Computed values

compound, symmetry, theory, result
orthorhombic MgBi2, No. 63, r²SCAN+rVV10, unscreened plasma energy of the conduction electrons 7.19 eV; unscreened plasma energy (minimum over polarisation directions) 5.13 eV; lowest-energy plasmon 12.90 eV; plasmonic quality factor −ε1/ε2 at 633 nm 1.1; fraction of incident sunlight absorbed by an opaque specimen 23 %; visible transmittance T_vis at a film thickness of 10 nm 22 %
monoclinic Ni3PdCu, No. 12, DFT (r2SCAN), magnetic polarization J 0.47 T; spin polarization P at the Fermi energy -69 %
orthorhombic ErSI, No. 59, r²SCAN+rVV10, Vzz(S) -0.46 ×10²¹ V/m²; asymmetry parameter of the electric field gradient at S 0.79; S quadrupolar coupling constant CQ (absolute value) 0.775 MHz; highest pure quadrupole resonance frequency of sulfur 0.426 MHz; Vzz(I) -11.8 ×10²¹ V/m²; asymmetry parameter of the electric field gradient at I 0.15
hexagonal CePtIn, No. 189, DFT (r2SCAN), Bader partial charge averaged over Ce sites 1.49 e; Bader partial charge averaged over Pt sites -1.61 e; Bader partial charge averaged over In sites 0.11 e